Crystal  Space group  Case  Method  Result
NaLi<sub>3</sub>Cl<sub>4</sub>  I-42m  -  r2SCAN, harmonic  r2SCAN wavenumber of the lowest Γ-point optical phonon (negative when imaginary) 90 cm⁻¹; highest Γ-point phonon frequency without LO-TO splitting (r2SCAN) 375 cm⁻¹; r2SCAN minimum phonon frequency ω<sub>min</sub> over cell-doubling modes (< 0 if imaginary) 48 cm⁻¹; wavenumber of the largest imaginary mode at the r²SCAN level (written as negative, 0 if absent) 0 cm⁻¹; max. phonon freq. (r2SCAN) 415 cm⁻¹; r²SCAN mean phonon frequency 208 cm⁻¹
Na3Tm5Ag2Te10  C2/m  element: Ag  r2SCAN, harmonic  r2SCAN wavenumber of the lowest Γ-point optical phonon (negative when imaginary) 8 cm⁻¹; highest Γ-point phonon frequency without LO-TO splitting (r2SCAN) 164 cm⁻¹; r2SCAN minimum phonon frequency ω<sub>min</sub> over cell-doubling modes (< 0 if imaginary) -12 cm⁻¹; wavenumber of the largest imaginary mode at the r²SCAN level (written as negative, 0 if absent) -12 cm⁻¹; max. phonon freq. (r2SCAN) 180 cm⁻¹